Simulation summary

According to DFT-r2SCAN, B-Nb2O5 (temperature: 300) has a lattice thermal conductivity in its best direction at 300 K by the Boltzmann equation in r2SCAN of 8.46 W/(m K), a lattice thermal conductivity in r2SCAN at 300 K in the worst direction of 5.36 W/(m K), a ratio of the lattice thermal conductivity in r2SCAN at 300 K in the best direction to that in the worst of 1.6, a mean lattice thermal conductivity with one isotope of each element at 300 K by the Boltzmann equation in r2SCAN of 6.99 W/(m K), a mean width of the phonons, as a share of their frequency, in r2SCAN at 300 K of 2.1 % and a share of the lattice thermal conductivity that is tunnelling between modes at 300 K by the Boltzmann equation in r2SCAN of 8 %.

According to DFT-r2SCAN, TiLi8S6 (space group #185) has a lattice thermal conductivity in its best direction at 300 K by the Boltzmann equation in r2SCAN of 3.84 W/(m K), a free path beyond which half of the heat is carried at 300 K by the Boltzmann equation in r2SCAN of 46.2 nm, a mean lattice thermal conductivity with one isotope of each element at 300 K by the Boltzmann equation in r2SCAN of 3.72 W/(m K) and a share of the heat-carrying phonons' scattering that is by four-phonon collisions at 300 K by the Boltzmann equation in r2SCAN of 7 %.